ZnInTiF6 in #15 / r2SCAN+U / principal EFG component Vzz at the Zn site: 1.69 ×10²¹ V/m² / EFG asymmetry parameter η at the Zn site: 0.01 / Zn quadrupolar coupling constant CQ (absolute value): 4.97 MHz / frequency of the uppermost Zn NQR line: 1.49 MHz / principal EFG component Vzz at the In site: -1.90 ×10²¹ V/m² / EFG asymmetry parameter η at the In site: 0.36